DFT results

formula  space group  functional  cell volume per atom [Å3/atom]
LiIrNiGa  F$\bar{4}$3m  r²SCAN  12.1